First-principles data

We ran transition-state theory on r2SCAN+rVV10 (no better than guessing on published processes) on the initial uptake of MoO2Cl2 after the inhibitor (dimethylamino)trimethylsilane (100 Pa; a full layer wherever it stays) on pristine TiC(100) against an amorphous HfO2 surface carrying 6.7 OH groups per nm² (precursor pressure at the surface 10 Pa) (remark: this method missed its lab check on sticking probabilities; first steps on ideal surfaces, not a film's selectivity; one patch of a glass that a learned potential made; this approach missed its lab check on selectivity) and found that its log10(rate on TiC(100) / rate on HfO2) at 250 °C is 2.0.